According to r2SCAN+rVV10, SiMe2Cl2 adsorbed on β-Si3N4(0001) with 6.0 NH2 and 6.0 NH per nm² (coverage 0.67 per nm², intact) has a shortest nonbonded distance from adsorbate Cl to surface H of 2.66 Å and a largest change in Si-Cl bond length on adsorption of 0.020 Å.